Computed values

Within r²SCAN, Mn2Pd9In (P4/mmm) is found to have a V/N of 15.2 Å^3/atom. ScRu2B3 (Cmcm) was studied in r²SCAN, where its CIELAB lightness equals 78, its CIE a* equals -2, its CIELAB b* (+ yellow, − blue) equals 0.00 and its CIELAB chroma equals 2.